Computed values

Ga2SeS (space group P-6m2), -2% uniaxial strain along [1-100] by GLLB-SC (remark: doubtful) => electron effective mass m* 0.42 m0
orthorhombic Ge1 Si1 V1 (space group Fdd2), -0.75% uniaxial strain along [100] by SCAN => density of electronic states g(E) within roughly 0.2 eV on either side of the Fermi level 0.515 states/eV per atom
orthorhombic Ag2 Au1 Co1 (space group Pmm2), spins ferromagnetic by PBE => net spin moment 0.4 μ_B/atom
rhombohedral ordered In0.75Al0.25P (space group R3m), +2% biaxial strain in the (0001) plane, other dimensions held by GFN1-xTB (tight binding) => strain energy 9.375 meV per atom, mean in-plane stress σ∥ (positive = tensile) 2.853 GPa
trigonal ordered TlAlS0.5Se1.5 (space group P3m1), -2.4% uniaxial strain along [1-100], other dimensions held by PBEsol+D3 (remark: doubtful) => electron effective mass m* 0.37 m0
Pb2OTe (space group P-4m2) by r2SCANh => theoretical energy band gap 0.0 eV
cubic Mg1 O6 Re1 Sr2 (space group Fm-3m) by PBEsol => net spin moment 0.1 μ_B/atom
orthorhombic Hf1 Mo1 O4 (space group Cmmm), at 8 GPa by LDA+U => net spin moment 0.3 μ_B/atom